{"compound": "Pd-doped Σ5 (001) twist grain boundary in bcc Mo", "system": "one solute atom per 0.99 nm²", "method": "DFT (r2SCAN)", "remark": "only its sign was checked against measurements", "Rice-Wang strengthening energy per solute atom (positive = strengthening, negative = embrittling), solute in its most stable site on either fracture surface [eV]": -0.85, "areal change in separation energy caused by the solute, for the most favorable site on either fracture surface [J m-2]": -0.14}
{"compound": "Cl substituting for Si at the coincidence interface of Si-terminated NiSi2(111) with Ta-terminated WC-type TaN(0001)", "system": "one solute atom per 0.88 nm², matched at 7:12 surface cells, rotated by 10.9°, TaN strained by -1% and -1%", "method": "RPBE", "remark": "the same calculation in r2SCAN missed its lab check; an idealized interface, with no sites tried inside the TaN; the conductor would break within itself first", "change in ideal work of separation per segregant atom, Rice-Wang thermodynamic model, segregant on the TaN fracture surface (negative if embrittling) [eV]": -4.16}
{"compound": "C54 TiSi₂ with Mn substituted on Ti sites at the (113) twin boundary", "system": "one solute atom per 0.72 nm², with a the shortest axis and c the longest", "method": "DFT (r2SCAN)", "remark": "not checked against measurements; the fracture surfaces are metastable", "free-surface minus interface segregation energy per solute atom (Rice-Wang, negative = embrittling), with the solute at its as-cleaved surface site [eV]": 0.16, "Δ(2γ_int), solute left at its as-cleaved site [J m-2]": 0.04, "FS segregation energy of the solute from a substitutional site in bulk TiSi₂, solute remaining at the site exposed by cleavage (negative = bound) [eV]": -0.82}
{"compound": "Sn at the Σ5 (001) twist grain boundary in fcc Rh", "system": "one solute atom per 0.72 nm²", "method": "DFT (r2SCAN)", "remark": "only its sign was checked against measurements", "Rice-Wang strengthening energy per solute atom (positive = strengthening, negative = embrittling), solute in its most stable site on either fracture surface [eV]": -0.95, "areal change in separation energy caused by the solute, for the most favorable site on either fracture surface [J m-2]": -0.21}
{"compound": "F at the Σ19 (116)[1-10] symmetric tilt grain boundary in bcc W", "system": "one solute atom per 0.62 nm²", "method": "DFT (r2SCAN)", "remark": "only its sign was checked against measurements; the host has moments that may be an artifact", "Rice-Wang strengthening energy per solute atom (positive = strengthening, negative = embrittling), solute in its most stable site on either fracture surface [eV]": -3.33, "areal change in separation energy caused by the solute, for the most favorable site on either fracture surface [J m-2]": -0.86}